| Formula | Space group | Functional | Remark | Formation energy [eV per atom] | experimental value |
|---|---|---|---|---|---|
| Fe₇Sn | I4/mmm, #139 | r²SCAN | - | 0.0 | - |
| IrSn | R-3m, #166 | PBEsol | - | 0.1 | - |
| Pd₂AuSn | P4/mmm, #123 | r²SCAN+SOC | - | -0.3 | - |
| IrSi | Pmmn, #59 | MACE-MPA-0 (machine-learned potential) | - | -0.6 | IrSi (Pnma): formation enthalpy = -133.89 kJ/mol, or -0.69383 eV/atom |
| ordered In₀.₂₅Al₀.₇₅As₀.₂₅Sb₀.₇₅ | P3m1, #156 | LDA | doubtful: it includes the strain energy of another functional's geometry | -0.2 | - |
| CoAg3Au3In5 | P3m1 | WC | doubtful: it includes the strain energy of another functional's geometry | 0.1 | - |
| CuOI | Pna2₁, #33 | rVV10 | - | -0.5 | - |
| ordered Sr₀.₅Ca₀.₅AgO₂ | C2/m, #12 | PBEsol | - | -1.6 | - |